{"compound": "Ru at the Cu(111)/Ta₂N(0001) coincidence interface (trigonal Ta₂N, Ta-terminated)", "system": "one solute atom per 0.72 nm², matched at 13:9 surface cells, rotated by 13.9°, Ta2N strained by -1.2% and -1.2%", "method": "r2SCAN", "remark": "not checked against measurements; an idealized interface, with no sites tried inside the Ta2N; the conductor would break within itself first", "free-surface segregation energy from a substitutional site in bulk Cu (negative if bound) (solute on the Ta2N fracture surface) [eV]": -0.92}
{"compound": "aqueous-phase Si–Cl cleavage through HF attack on a SiH(SiH₃)₂–Cl cluster representing silicon after halogen etching", "system": "3 further explicit waters, etchant at 1 mol/L, associative path", "method": "r²SCAN-D4/SMD//B3LYP-D4", "remark": "this method missed its lab check; the change with temperature is unreliable", "log10 of the Eyring rate per bond in s⁻¹ (80 °C, 1 mol/L of etchant)": 6.7}
{"compound": "amorphous TiO2", "system": "reaction Ti-O + HF → Ti-F + H-O of one molecule with one Ti-O bond, lowest found in a search over such bonds", "method": "r²SCAN on r²SCAN+rVV10 geometries", "remark": "barely checked against measurements; a learned potential made the glass; probably about 0.2 eV too low, to judge by coupled cluster on molecules; the search is unsure in glasses with a metal; the molecule may have easier ways to react; the attacked bond doesn't fully break; the energy may include a settling of the glass", "transition-state energy (relative to the free gas and the empty glass) [eV]": 0.00}
{"compound": "YOBr → YBr + O (gas phase)", "method": "r²SCAN-D4//ωB97X-D3(BJ)", "remark": "not checked against measurements", "bond dissociation energy at 0 K [eV]": 7.23}
{"compound": "gaseous WO2Cl", "system": "10 Pa in 100 Pa of N2", "method": "unimolecular rate theory on ωB97M(2)//PBE0-D3(BJ)", "remark": "the same calculation in ωB97M-V missed its lab check on main-group rates", "log10 of an upper bound on the total one-step unimolecular decomposition rate in s⁻¹ (100 °C)": -51.3, "log10 of an upper bound on the total one-step unimolecular decomposition rate in s⁻¹ (200 °C)": -37.8, "log10 of an upper bound on the total one-step unimolecular decomposition rate in s⁻¹ (300 °C)": -29.0, "log10 of an upper bound on the total one-step unimolecular decomposition rate in s⁻¹ (400 °C)": -22.9}
{"compound": "a-InGaZnO₄ (low density, 5.53 g/cc)", "system": "Ga atom (bonded to 4 O; 3.23 Å from the defect) at interstitial H (charge -1; as H on metal; nearest metals In at 1.9 Å, In at 2.0 Å, Zn at 2.2 Å, Ga at 3.2 Å and Zn at 3.3 Å)", "method": "LAK on r²SCAN geometries", "remark": "such values missed their lab check; a learned potential made the glass; usually not the lowest form at this charge", "quadrupole coupling C_Q of ⁷¹Ga [MHz]": -10.3}
{"compound": "the reaction CH3CH2I* → CH3CHI* + H* on Ir(111)", "method": "r²SCAN+rVV10//rev-vdW-DF2", "remark": "the same calculation in rev-vdW-DF2 missed its lab check; a reactant or product has no intact minimum", "activation barrier from the adsorbed reactant [eV]": 0.77, "energy of the transition state relative to the gas-phase reactant [eV]": -0.64}
{"compound": "tetragonal PtHg₂", "space_group": "P4/mmm", "system": "r2SCAN structure", "method": "r2SCAN", "remark": "the lattice has imaginary phonons at 295 K in one or more functionals", "ballistic conductance per area (across the (001) plane) [×10¹⁵ S/m²]": 0.536, "ballistic conductance per area (across the (100) plane) [×10¹⁵ S/m²]": 0.540, "ballistic conductance per area (across the (110) plane) [×10¹⁵ S/m²]": 0.663, "ballistic conductance per area (across the (101) plane) [×10¹⁵ S/m²]": 0.500, "ballistic conductance per area (across the (111) plane) [×10¹⁵ S/m²]": 0.486}
{"compound": "O-covered Mo(110) (0.50 ML, threefold sites, 2×1)", "system": "surface Mo atom (bonded to 2 O and 10 Mo, and to Cl of the adsorbate; 1.0 Å below the adsorbate-free surface's top heavy atom) beside reacted AlCl3 (split into AlCl2 (on O) and Cl (on Mo)), coverage 0.89 per nm²", "method": "r²SCAN ΔSCF on r²SCAN+rVV10 geometries", "remark": "its lab check passed, but had no case like this; other products may be lower", "core-level Mo 3d5/2 binding energy (from the Fermi level, calibrated to one measured line) [eV]": 228.36, "core-level Mo 3d5/2 binding-energy shift (relative to the substrate's own line) [eV]": 0.47, "initial-state part of the Mo 3d5/2 shift (relative to the substrate's own line) [eV]": 0.62, "final-state (screening) part of the Mo 3d5/2 shift (relative to the substrate's own line) [eV]": -0.15}
{"compound": "formation of 2 H* from surface-bound H₂ on the (0001) facet of Ru with an adlayer of 1.9 acetylacetonate ligands per nm²", "system": "1.59 nm² cell, acac: acetylacetonate", "method": "rev-vdW-DF2", "remark": "this method missed its lab check on clean surfaces' barriers; an adsorbed state may be short-lived", "activation barrier from the adsorbed reactant [eV]": 0.15}
{"compound": "a-HfO₂", "system": "one Ne atom, at one cell's bottleneck, centred 1.31 Å from the nearest atom of the undisturbed glass, closest contact Ne to O 2.22 Å", "method": "PBE0-D3(BJ) on r²SCAN+rVV10 geometries", "remark": "not checked against measurements; a learned potential made the glass; bonds of the glass change; the gas only turns or shifts at the saddle; a lower path may be missing", "barrier to permeation (highest point of the easiest path through the glass, relative to the free gas) [eV]": 3.06, "barrier to diffusion (highest point of the easiest path through the glass, relative to the lowest site) [eV]": 1.91}
{"compound": "Si₃N₄ (amorphous, 4.3 NH₂ + 4.3 NH per nm²)", "system": "N atom (bonded to 2 C and Mo; 1.8 Å above the adsorbate-free surface's top heavy atom) of intact adsorbed Mo(NMe2)4, coverage 0.86 per nm²", "method": "r²SCAN+rVV10", "remark": "one small patch, and a learned potential made the glass; the surface is metastable, as it has a lower form; partly dissociated, with a bond stretched by over 18%; a bond of the surface opens", "bond length N-C [Å]": 1.45, "bond length N-Mo [Å]": 1.95}
{"compound": "H₂O on bare C54-phase TiSi₂(001)", "system": "coverage 0.64 per nm², intact", "method": "RPBE", "remark": "the thin slab distorts; the surface is metastable, as it has a lower form", "shortest bond from adsorbate O to surface Ti [Å]": 2.29}
{"compound": "cubic Ge", "space_group": "Fd3̄m", "system": "under a constant hydrostatic tension of 2 GPa, in shear on (111) along [11-2], other stresses relaxed, stress and strain counted from the hydrostatic state", "method": "RPBE", "true shear stress (at 21% shear strain) [GPa]": 4.76, "true shear stress (at 24.5% shear strain) [GPa]": 4.99, "true shear stress (at 28% shear strain) [GPa]": 5.05, "true shear stress (at 31.5% shear strain) [GPa]": 4.99, "true shear stress (at 35% shear strain) [GPa]": 4.95, "true shear stress (at 38.5% shear strain) [GPa]": 4.85}
{"compound": "zinc-blende GaAs", "system": "barium incorporated on the gallium sublattice, charge -1, Ba relaxed off the site, no free-carrier scattering, 1e20 defects/cm³", "method": "HSE06 (partly with r²SCAN force constants) + T-matrix and Boltzmann transport", "remark": "the same calculation in r2SCAN missed its lab check on dopants that give free carriers; from a small supercell, whose images affect the defect strongly; rough, as an atom is too loosely held to be harmonic", "mean phonon-defect scattering rate from the mass change alone (0.5 THz) [ns⁻¹]": 0.010, "mean phonon-defect scattering rate from the mass change alone (1 THz) [ns⁻¹]": 0.24, "mean phonon-defect scattering rate from the mass change alone (1.5 THz) [ns⁻¹]": 2.8, "mean phonon-defect scattering rate from the mass change alone (2 THz) [ns⁻¹]": 29, "mean phonon-defect scattering rate from the mass change alone (3 THz) [ns⁻¹]": 15, "mean phonon-defect scattering rate from the mass change alone (4 THz) [ns⁻¹]": 3.4}
{"compound": "a Si dangling bond (backed by three Si) near the interface of HfO2 on Si(001)", "system": "0.7 Å into the Si from interface 2, the lower (001) face of Si against HfO2", "method": "r2SCAN", "remark": "one site in one model; one charge is only metastable; the same calculation in HSE06 failed its lab check", "transition level above valence band of Si (+1/0) [eV]": -0.42, "transition level above valence band of Si (0/-1) [eV]": -0.15}
{"compound": "fragmentation of surface-bound Al(CH₃CH(CH₂)CH₃)3I into Al(CH₃CH(CH₂)CH₃)2I and CH₃CH(CH₂)CH₃ adsorbates on the aluminum-terminated (110) face of Al₃Ti", "method": "rev-vdW-DF2", "remark": "this method missed its lab check", "activation barrier from the adsorbed reactant [eV]": 0.94}
{"compound": "zinc-blende Si₀.₅Ge₀.₅", "space_group": "F4̄3m", "system": "silicon self-interstitial, an ordered alloy, net spin 0 μB at charge +2 and 1 μB at charge +1", "method": "HISS", "remark": "it has rearranged away from the named sites; one charge is never the lowest (negative U); such values missed their lab check", "relaxation energy (charge +2, from the geometry of charge +1) [eV]": 1.00, "relaxation energy (charge +1, from the geometry of charge +2) [eV]": 0.10}
{"compound": "vacuum-separated Hf₀.₅Zr₀.₅O₂ (112) slab containing 8 cation planes and constructed from the tetragonal structure (space group P42/nmc)", "system": "indexed on a 3.6 × 3.6 × 5.2 Å cell, Hf and Zr in alternate planes, with 1 × (O replaced by 2 Cl) on each face per 37 Å² cell", "method": "r²SCAN+rVV10", "remark": "not checked against measurements; the film left that phase as it relaxed, and what it became depends on the search", "change from the bulk in the spacing between cation layers 1 and 2 (counted from the surface, mean of both faces) [%]": -15.6, "change from the bulk in the spacing between cation layers 2 and 3 (counted from the surface, mean of both faces) [%]": 15.2, "change from the bulk in the spacing between cation layers 3 and 4 (counted from the surface, mean of both faces) [%]": -12.4, "change from the bulk in the spacing between cation layers 4 and 5 (counted from the surface, mean of both faces) [%]": 13.6}
{"compound": "polar orthorhombic (Pca21) ZrO2 with N on 3.12% of the anion sites and compensating vacancies on 1.56% of the O sites", "system": "stress-free, Zr32O61N2 cell, uniform polarization reversal with the polar and spacer layers swapping roles", "method": "r²SCAN+rVV10", "remark": "not checked against measurements", "switching barrier [meV per formula unit]": 49.1, "energy of the reversed state relative to the start, with the dopants left in place [meV per formula unit]": 32.7, "spontaneous polarization (half the charge switched along c) [μC/cm²]": 50.7}
{"compound": "an N dangling bond (backed by two Si) with added H near the interface of SiO2 on Si3N4", "system": "6.6 Å into the amorphous Si3N4 from interface 2", "method": "r2SCAN", "remark": "one site in one model; one charge is only metastable; the glass itself may hold the carrier; a lower structure may be missing; the same calculation in HSE06 missed its lab check", "transition level above valence band of amorphous Si3N4 (+1/0) [eV]": -0.30}
{"compound": "N substituting for O in a TiN(001)/monoclinic HfO₂(010)/TiN(001) stack carrying 7.5 extra O atoms per nm²", "system": "1.5 Å from the electrode's outer plane at interface 1, at a site bonded to 1 Hf + 1 Ti, 9.4×10¹³ per cm²", "method": "LAK", "remark": "one site in one model; includes a wider rearrangement of the stack; only its sign was checked against measurements", "shift of the electron barrier (positive if the effective work function rises) [eV]": 0.05}
{"compound": "H₂O + SiH(OH)₃ → Si(OH)₄ + H₂ (in water)", "system": "undissociated molecules at 1 mol/L in pure water, no explicit solvent", "method": "LC-ωPBE-D3(BJ)/SMD//B3LYP-D4", "remark": "checked against only a few measurements", "Gibbs energy of reaction at 25 °C [kJ/mol]": -84.6}
{"compound": "polar orthorhombic (Pca21) Hf₀.₅Zr₀.₅O₂", "system": "stress-free, one quasi-random Hf16Zr16O64 cell, lowest unconstrained path found for polarization reversal in 32 formula units", "method": "r²SCAN+rVV10", "remark": "not checked against measurements", "switching barrier [meV per formula unit]": 56.8}
{"compound": "OH-terminated amorphous Al₂O₃ (7.2 OH nm⁻²)", "system": "reaction O-[C3H9Si]* + Mo(MeCp)(CO)2(NO) → O-Mo(CO)2(NO)* + [C3H9Si]MeCp (Mo(MeCp)(CO)2(NO) = dicarbonyl(methylcyclopentadienyl)(nitrosyl)molybdenum) at a full inhibitor layer of (dimethylamino)trimethylsilane (bound by SiMe3(NMe2) + H* → SiC3H9* + C2H7N; 2.7 per nm²), less one molecule per cell,, 1.11 nm² cell", "method": "HSE06-D3(BJ)//r²SCAN+rVV10", "remark": "not checked against measurements; one patch of a glass that a learned potential made; the slab has a lower form", "transition-state energy (relative to the separated reactants) [eV]": 2.36, "activation barrier (from the adsorbed state) [eV]": 3.28, "reaction energy (from the separated reactants to the adsorbed products) [eV]": 1.39, "reaction energy (from the separated reactants to the separated products) [eV]": 1.89}
{"compound": "Ruddlesden-Popper phase Sr₃Ti₂O₇", "system": "(001) film at +2% biaxial strain, space group Cmc21, the ideal Ruddlesden-Popper cell's axes a ≤ b", "method": "PBEsol", "remark": "the same calculation in r2SCAN+rVV10 missed its lab check; functionals give different space groups; the cell is polar, so this may be a frozen ferroelectric's response; r2SCAN+rVV10 missed a lab check of how strain shifts anatase's soft mode", "soft-mode frequency along a [cm-1]": 89, "soft-mode frequency along b [cm-1]": 89, "soft-mode frequency along c [cm-1]": 191, "soft-mode share of the ionic permittivity along a": 0.11, "soft-mode share of the ionic permittivity along b": 0.11, "soft-mode share of the ionic permittivity along c": 0.29}
{"compound": "Pca2₁ Hf₀.₅Zr₀.₅O₂ with 12.5% Lu on cation sites, compensated by vacancies on 3.12% of O sites", "system": "stress-free, one quasi-random Hf14Zr14Lu4O62 cell", "method": "PBEsol", "mean static permittivity (at fixed strain)": 25.8, "static permittivity along the long axis a (at fixed strain)": 21.5, "static permittivity along b (at fixed strain)": 25.8, "static permittivity along the polar axis c (at fixed strain)": 30.1}
{"compound": "cubic Ag", "space_group": "Fm3̄m", "system": "hydrogen diffusing interstitially, no tunneling", "method": "RPBE + harmonic transition-state theory on rescaled r²SCAN geometries and vibrations", "remark": "the same calculation in r2SCAN missed its lab check on activation energies", "log10 of the diffusivity in m²/s (100 °C)": -9.0, "log10 of the diffusivity in m²/s (400 °C)": -8.0, "log10 of the diffusivity in m²/s (800 °C)": -7.5, "activation energy of diffusion (Arrhenius slope at 400 °C) [eV]": 0.17, "log10 of the diffusion prefactor D0 in m²/s (400 °C)": -6.7}
{"compound": "hydrogenated amorphous silicon nitride (SiN:H) with 20% H (modelled as Si44N62H26)", "system": "reaction Si-H + CH3OH → Si-OCH3 + H2 of one molecule with one Si-H bond, at one 1.48 Å bond picked as typical, with the attacked Si bonded to 1 H and 3 N, and the leaving H to 1 Si, in the product", "method": "r²SCAN+rVV10", "remark": "the glass is a bond-switching model", "distance from the attacked Si to the molecule's O [Å]": 1.66}
{"compound": "Li/P co-substituted wurtzite AlN with cation-site fractions of 8.33% Li and 8.33% P", "system": "stress-free, one quasi-random Al40Li4P4N48 cell", "method": "PBEsol", "remark": "the same calculation in r2SCAN+rVV10 missed its lab check", "optical permittivity perpendicular to c": 4.69, "optical permittivity along c": 4.99}
{"compound": "a parallel bilayer of ZrS2 on H-MoTe2 in AbA CaB stacking", "system": "sites lettered from the bottom, anions in capitals, strained to a common lattice", "method": "optB86b-vdW", "remark": "not checked against measurements; rough, as the gap is nearly or fully closed; sensitive to the choice of valence shells", "energy relative to AbA BcA stacking [meV per unit cell]": 34.35, "interlayer spacing between the facing atomic planes [Å]": 3.282}
{"compound": "rutile GeO₂", "space_group": "P4₂/mnm", "system": "silicon incorporated on the germanium sublattice, neutral, 1e20 defects/cm³, averaged over directions", "method": "HSE06 (partly with r²SCAN force constants) + T-matrix and Boltzmann transport", "remark": "the same calculation in r2SCAN missed its lab check", "lattice thermal conductivity at 300 K (with only the defect's mass change) [W/(m K)]": 49.5, "lattice thermal conductivity at 300 K (with only the defect's force-constant change) [W/(m K)]": 50.8}